Computed values

Crystal  Space group  Case  experiment  Theory  Result
BiCaF₆  R-3  -  -  r²SCAN  energy of formation -2.91 eV/atom
dehydroxylated pyrophyllite (Al₂Si₄O₁₁)  P-1  -  -  r²SCAN+D4  lattice thermal conductivity in its best direction at 300 K by the Boltzmann equation in r2SCAN 12.63 W/(m K)
Sn₄Sb  I4₁/a  -  -  G0W0 from r²SCAN  lifetime of electrons at 2 eV by G0W0 4.9 fs; inelastic mean free path of electrons at 2 eV by G0W0 2.6 nm; inelastic mean free path of electrons at 5 eV by G0W0 1.2 nm; lifetime of holes at 2 eV by G0W0 11.0 fs; inelastic mean free path of holes at 2 eV by G0W0 5.3 nm
Ti₂KSbO₆(0001)  P-3  -  -  r²SCAN  surface energy 0.03 J/m2
TiSiTe(001)  I4/mmm  -  -  r²SCAN+rVV10  work function 4.88 eV
TaZr₂ScO₈  P-1  -  -  r²SCAN  net moment 0.00 μB/atom
SnInS₂  R-3m  -  -  r²SCAN+rVV10  net moment 0.00 μB/atom
AlSb  F-43m  start: r²SCAN  band gap 1.6 eV (300 K)  GW (G0W0 from r²SCAN)  computed band gap 1.94 eV